Calculations on a surface In atom (bonded to 5 O, and to N of the adsorbate; 1.3 Å below the adsorbate-free surface's top heavy atom) beside the adsorbed product of the step O-H* + SiH2(NEt2)2 → O-SiH2(NEt2)* + HNEt2 on hydroxylated bixbyite In2O3(111) surface with 3.4 bridging OH groups per nm² (at a coverage of 0.56/nm²) with PBEsol ΔSCF on r²SCAN+rVV10 geometries (remark: its lab check passed, but had no case like this; the product may have lower forms) yield a XPS chemical shift of In 3d5/2 from the substrate component of 0.18 eV.